Formula; Symmetry; Functional; Cell volume per atom [Å^3/atom]
Cd2MoO4(SeO3); P21; DFT-HSE06; 16.5